DFT results

When a free-standing rock-salt (Fm-3m) GaN(100) slab with 8 cation layers (2×2 supercell, 2 HF adsorbed on each surface per 36 Å² cell) is calculated with LDA on r2SCAN+rVV10 geometries (remark: not checked against measurements), the energy of the crystal that it was cut from relative to the bulk wurtzite (P63mc) phase is 872.5 meV per cation.

When the band of the antisymmetric C-H stretch of CH3 bonded to Al and Rh (2 modes per cell) at the reacting site before the step Cl* + AlMe2* → AlMe2Cl (earlier: AlMe2Cl monomer dissociates at its bond to Cl) on bare Rh(111) (1.0 nm² cell) is calculated with r2SCAN+rVV10 (remark: not checked against measurements), the infrared intensity (per cell, field normal to the surface) is 2.2 km/mol.

When an O atom (bonded to 2 Ga and 1 Zn; 2.65 Å from the defect) at interstitial H (charge +1; as a hydroxyl; nearest metals Ga at 2.3 Å, Ga at 2.6 Å, Ga at 2.7 Å, Ga at 3.1 Å and Ga at 3.3 Å) in amorphous GaZnO_x (Ga/Zn = 2/1) is calculated with LAK on r2SCAN geometries (remark: such values missed their lab check; a learned potential made the glass; includes a lasting rearrangement of the glass), the quadrupole coupling C_Q of ¹⁷O is 5.03 MHz.

When a pair made of a Mg-on-Cu substitution and a Na-on-Cu substitution in copper(I) oxide (Cu2O) (Pn-3m, No. 224) (global-minimum configuration found for each charge state) is calculated with DFT-r2SCAN (remark: not checked against measurements), the lowest principal value of the elastic dipole (positive if it expands the crystal) (charge +1, Fermi level at the valence band top) is -13.6 eV, the middle principal value of the elastic dipole (positive if it expands the crystal) (charge +1, Fermi level at the valence band top) is -12.4 eV and the highest principal value of the elastic dipole (positive if it expands the crystal) (charge +1, Fermi level at the valence band top) is -9.8 eV.

We ran LAK on r2SCAN geometries on a Ga atom (bonded to 4 O; 3.29 Å from the defect) at interstitial H (charge -1; as a hydroxyl; nearest metals Ga at 2.5 Å, Zn at 2.6 Å, Ga at 2.7 Å, Zn at 2.8 Å and Ga at 3.0 Å) in amorphous GaZnO_x (Ga/Zn = 5/1) (remark: such values missed their lab check; a learned potential made the glass; metals trap two of the electrons) and found that its quadrupole coupling C_Q of ⁷¹Ga is 16.3 MHz.

When the etch step *RuO + *O → RuO2(g) (the Ru is an adatom, and takes O from the terrace) on Ru(10-10) with 9.8 O/nm² on the terrace (0.92 nm² supercell) is calculated with r2SCAN+rVV10 (remark: not checked against measurements; another form of the site takes a further ligand with no barrier; r2SCAN+rVV10's magnetism here may be an artefact), the reaction energy (to the adsorbed products, before desorption) is 0.01 eV and the reaction energy (to the adsorbed product in its lowest form found) is -1.44 eV.

We ran RPBE//rev-vdW-DF2 on SiH3CH3 on Ni/Si-terminated NiSi(111) + 1.9 Me-amd/nm² precoverage (1.54 nm² cell, Me-amd: N,N'-dimethylacetamidinate) (remark: the same calculation in rev-vdW-DF2 missed its lab check on clean surfaces; the clean surface's cell may differ in width) and found that its change in adsorption energy from the clean surface (positive if weaker) is 0.06 eV.

When a Ga atom (with a share of the trapped electrons; neighbours O at 1.90, 1.91 and 1.96 Å; nearest metal Zn at 2.43 Å; 1.75 Å from the defect) at an O vacancy with one H 3.9 Å away (charge -1; as H on metal; the missing O was bonded to 2 Ga and 1 Zn; the metals nearest to the vacant site are Zn at 1.2 Å, Ga at 1.8 Å, Ga at 2.2 Å, Zn at 3.1 Å and Zn at 3.6 Å) in amorphous In-Ga-Zn oxide (In:Ga:Zn = 1:3:2) is calculated with DFT-r2SCAN (remark: not checked against measurements; a learned potential made the glass; metals trap two of the electrons, and in HSE06 such forms are almost never as stable as charge +1; includes a lasting rearrangement of the glass; without the cell's charged background, about 0.2 eV higher per unit of positive charge; with the core hole its sign may differ), the initial-state Ga 1s binding-energy shift (relative to its element's mean in the defect-free film) is -0.05 eV and the initial-state Ga 1s binding-energy shift (relative to the same atom without the defect) is -0.07 eV.

We ran DFT-r2SCAN on a Ga atom (bonded to 5 O; 3.70 Å from the defect) at an O vacancy holding one H (charge -1; as H on metal; the missing O was bonded to 3 Ga; nearest metals Ga at 1.7 Å, Ga at 1.7 Å, Ga at 1.7 Å, Ga at 3.5 Å and Ga at 3.7 Å) in amorphous In-Ga-Zn oxide (In:Ga:Zn = 1:4:1) (remark: not checked against measurements; a learned potential made the glass; metals trap two of the electrons, and in HSE06 such forms are almost never as stable as charge +1; without the cell's charged background, about 0.2 eV higher per unit of positive charge; with the core hole its sign may differ) and found that its initial-state Ga 1s binding-energy shift (relative to its element's mean in the defect-free film) is -0.37 eV and its initial-state Ga 1s binding-energy shift (relative to the same atom without the defect) is -0.41 eV.

We ran RPBE//rev-vdW-DF2 on the reaction Ni(EtCp)2* → Ni(EtCp)* + (EtCp)* on Al/Ni-terminated NiAl(110) precovered with 1.8 CH3CH(CH2)CH3 per nm² (supercell area of 1.64 nm²) (remark: DFT didn't follow the whole path) and found that its energy of the transition state relative to the gas-phase reactant is 1.64 eV.

We ran RPBE//rev-vdW-DF2 on the reaction MoP(PF3)* → Mo(PF3)* + P* on Mo/N-terminated β-Mo2N(001) (remark: this method puts whole depositions too far uphill) and found that its reaction energy (each species adsorbed separately) is 0.07 eV.

We ran DFT-r2SCAN on AlSb (F-43m) with Si on 6.25% of the Sb sites (1.1×10²¹ cm⁻³) (periodic array of neutral dopants, at the undoped r2SCAN+rVV10 lattice) (remark: the same calculation in HSE06 missed its lab check) and found that its change from spin-orbit coupling in the optical effective mass (undoped host with as many holes in rigid bands) is 28 %.

When [Y(H3SiO4)2(H2O)6]⁺ dissolved in water (dodecahedral, singlet, ligand bound by 2 O, protonated at O ×6; ligand, in any protonation state: silicate) is calculated with ωB97M-V/SMD//B3LYP-D4 with no outer waters, the intrinsic atomic orbital charge on Y is 1.38 e, the mean intrinsic atomic orbital charge per H3SiO4 ligand is -0.62 e, the mean intrinsic atomic orbital charge per water ligand is 0.14 e and the intrinsic atomic orbital charge on the most positive H is 0.431 e.

We ran r2SCAN + transition-state theory on an O vacancy in amorphous Ga2O3 (180-atom sample no. 5) (remark: a learned potential made the glass; not checked against measurements) and found that its log10 of the defect's diffusivity in cm²/s (charge +2, at 100 °C) is -26.0, its log10 of the defect's diffusivity in cm²/s (charge +2, at 200 °C) is -20.4, its log10 of the defect's diffusivity in cm²/s (charge +2, at 300 °C) is -16.8 and its log10 of the defect's diffusivity in cm²/s (charge +2, at 400 °C) is -14.3.

When one H2O molecule in glassy TiSi2O6 (at one cell's bottleneck, in a ring of 4 Ti, 6 Si and 10 O atoms, centred 2.05 Å from the nearest atom of the undisturbed glass, closest contact H to O 1.82 Å) is calculated with PBE0-D3(BJ) on r2SCAN+rVV10 geometries (remark: not checked against measurements; a learned potential made the glass; a lower path may be missing), the barrier to permeation (highest point of the easiest path through the glass, relative to the free gas) is 0.19 eV and the barrier to diffusion (highest point of the easiest path through the glass, relative to the lowest site) is 1.22 eV.

We ran ωB97M-V/SMD//B3LYP-D4 on Ga-Sb bond oxidation in an aqueous medium with H2O2 as the oxidizing agent (GaSb represented by a Ga(OH)2(H2O)-SbH2 cluster) (microsolvated by 3 additional H2O, c(etchant) = 1 mol/L, oxidation in multiple steps) (remark: this method missed its lab check; includes the metal's uptake of water; the metal may hold too few waters) and found that its electronic energy of the first transition state relative to the separated reactants (Ga-O forms, Ga-O breaks and 3 H transfers) is -8.3 kJ/mol.

When a surface Hf atom (bonded to 6 O; 1.7 Å below the adsorbate-free surface's top heavy atom) beside intact adsorbed hexafluoroacetylacetone (enol) on HfO2(001) (monoclinic, aminated, 3.8 bridging NH2 + 3.8 bridging OH per nm²) (adsorbed at a surface density of 0.95 × 10¹⁴ per cm²) is calculated with PBEsol ΔSCF on r2SCAN+rVV10 geometries (remark: its lab check passed, but had no case like this; the surface is metastable, as it has a lower form; at best metastable, as a reacted form is lower; a bond of the surface opens; less sure for a transition metal in a compound), the core-level Hf 4f7/2 binding-energy shift (relative to the substrate's own line) is 0.05 eV.

When a pair made of a Mg-on-Si substitution and a vanadium-on-Si substitution in 4H-silicon carbide (4H polytype, charge -2, spin 1/2, on the quasi-cubic site of Si and the quasi-cubic site of Si, about C1 symmetry, nucleus: Si with 4 C at 1.82 to 1.90 Å, 3.05 Å from the atom with the most spin) is calculated with DD-PBE0 on HSE06 geometries, the net spin on the atom (in its Voronoi cell) is 0.005 electrons.

When SiCl3CH3 adsorbed on the Si/Ti-terminated Ti5Si3(0001) surface is calculated with detailed balance with unit sticking on optB88-vdW//rev-vdW-DF2 (remark: the same calculation in rev-vdW-DF2 missed its lab check on binding energies; the program warned about an electronic state), the log10 of the desorption rate constant in s⁻¹ (200 °C) is 6.0, the log10 of the desorption rate constant in s⁻¹ (300 °C) is 7.9 and the log10 of the desorption rate constant in s⁻¹ (400 °C) is 9.1.

When a freestanding ZrO2 membrane with (101) faces and 8 cation layers, derived from the polar oIII polymorph (Pca2_1) (1 by 2 cell, polar axis c, positive face takes up 3 OH⁻ and negative face an equal number of H⁺ per 74 Å² cell) is calculated with r2SCAN+rVV10 (remark: not checked against measurements; includes the effect of the field from its faces' net charge; the bare film is only metastable), the energy change from the bare film (per pair of charges put on the faces, taking up H2O, negative if favorable) is -2.793 eV.

We ran DFT (LDA) on perovskite-phase BaZrO3 with Cd occupying 1 of the Ba sites in 8 formula units (stress-relaxed, space-group Pm, pseudocubic cell edges a ≤ b ≤ c) (remark: not checked against measurements; the cell is polar, so this may be a frozen ferroelectric's response; includes local shifts around the defects) and found that its ionic polarization from formal charges is 10.5 μC/cm².

We ran B3LYP-D4/C-PCM on the first intermediate in the aqueous cleavage of the Si-O bond of Si(OH)3-OH by H3PO4 (no further explicit waters, etchant at 1 mol/L, associative path; at this point: adduct) and found that its Si-O distance (bond to the leaving group) is 1.659 Å.

We ran RPBE on r2SCAN+rVV10 geometries on a shorted parallel-plate capacitor made of (0001)-oriented WZ ZnO and (111)-oriented, nitrogen-terminated VN electrodes (8-cation-layer monodomain film, abrupt interfaces, NaCl-type VN strained to match) (remark: not checked against measurements; an electrode reconstructed; a band edge is near the Fermi level in r2SCAN+rVV10, so carriers may spill into the film) and found that its out-of-plane electric field in the film (negative if it opposes the polarization) is -3.9 MV/cm.

We ran rev-vdW-DF2//r2SCAN+rVV10 on the reaction OH(surface) + HBr(g) → Br(surface) + H2O(g) on AlN(10-10), with one OH on each top Al and one H on each top N, after replacing 6.5 OH per nm² by Br (0.93 nm² cell) (remark: not checked against measurements; the starting surface has a lower form) and found that its mean reaction energy (from zero up to this coverage) is 0.17 eV and its mean reaction energy (from 4.3 per nm² up to this coverage) is 0.47 eV.

We ran HSE06 on r2SCAN+rVV10 geometries on polar o-ZrO2 co-doped on the cation sublattice with Si (3.12%) and Ti (3.12%) (0 GPa, one Zr30SiTiO64 quasirandom supercell, spatially uniform +P to −P switching, cross-plane oxygen motion through Pbcm) (remark: not checked against measurements; the polar phase is strongly distorted) and found that its switching barrier is 168.2 meV per formula unit.

We ran r2SCAN+rVV10 on the removal of one surface atom as TiF4(g) on TiO2-terminated tetragonal SrTiO3 (001), originally clean, after adsorbing 7.4 HF per square nanometre (1.21 nm² supercell) (remark: not checked against measurements; a rebuilt layer, which a real surface needn't reach; an upper bound) and found that its removal energy (at the easiest site found, with any ligands taken from the surface) is 6.01 eV.

When Mn on Si's site in Si2N2O (Cmc21) (charge -1, spin 2, about C1 symmetry, nucleus: N with 2 Si at 1.67 Å and 1 Mn at 1.96 Å, 1.96 Å from the atom with the most spin) is calculated with PBEsol on HSE06 geometries, the isotropic ¹⁴N hyperfine coupling a is 3.81 MHz, the axial ¹⁴N hyperfine coupling b (A∥ = a + 2b) is 0.58 MHz, the quadrupole coupling eQVzz/h of ¹⁴N is -1.30 MHz and the net spin on the atom (in its Voronoi cell) is 0.104 electrons.

We ran r2SCAN ΔSCF on HSE06 geometries on a Hf atom (bonded to 7 O at 1.99 to 2.38 Å; 1.9 Å from the defect's centre; 5.1 Å into the amorphous HfO2 from the SiO2/HfO2 interface nearest the channel's lower face) at an O vacancy (charge +2; 4.8 Å into the amorphous HfO2 from the SiO2/HfO2 interface nearest the channel's upper face) in a stack of HfO2/SiO2 on Si(110) (remark: atoms' shifts narrowly missed their lab check; one small model of the interface; includes a wider rearrangement of the stack; without the defect, a final state kept from drawing electrons into an empty level; a final state kept from drawing electrons into an empty level; the frozen core made Hf's shifts 21% too large in test molecules) and found that its core-level Hf 4f binding-energy shift (relative to the same atom without the defect) is 0.51 eV.

We ran DFT-PBEsol on the band of the bend of OH bonded to Si (the 2nd highest in wavenumber of 3 such; one mode per cell) at the reacting site after the step O-H* + Si(nPr)(OMe)3 → O-Si(OMe)3* + C3H8 on SiO2(101) (α-cristobalite, 4.9 single silanols/nm²) (1.6 nm² surface cell) (remark: such values missed their lab check in r2SCAN+rVV10; the product may have lower forms) and found that its harmonic wavenumber is 1025 cm-1.

We ran RPBE on an O vacancy near the interface of SiO2 deposited on the polar faces of Al0.25Ga0.75N (3.0 Å into the amorphous SiO2 from interface 1, the metal face, (0001), of Al0.25Ga0.75N against SiO2, total charge 0, reaction: Si-Si + H2O → Si-OH + H-Si) (remark: one path at one site in one model; may include a change elsewhere in the stack; not checked against measurements) and found that its forward barrier is 3.05 eV, its reverse barrier is 2.53 eV and its reaction energy (final less initial state) is 0.52 eV.

When a La-on-Al substitution in Al2SbAs (P-4m2, No. 115) (ordered compound, μ_i set to the pure elements) is calculated with rev-vdW-DF2 with HSE06 band edges (remark: not converged with the cell's size; not checked against measurements), the formation energy with Fermi level in mid gap is 0.11 eV and the most stable charge with Fermi level in mid gap is 0.00 e.

When La-doped tetragonal (P42/nmc) Hf0.5Zr0.5O2 with La on 12.5% of cation sites and compensating vacancies on 3.12% of O sites (polar-phase (001) in-plane lattice, ε_∥ = 0%, this phase in its lowest-energy epitaxial orientation, single quasirandom Hf14Zr14La4O62 supercell) is calculated with HSE06 on r2SCAN+rVV10 geometries (remark: not checked against measurements; the tetragonal cell is distorted, and is tetragonal only on average), the highest filled level relative to the polar Pca21 film's (aligned at the anions) is 0.06 eV and the lowest empty level relative to the polar Pca21 film's (aligned at the anions) is 0.21 eV.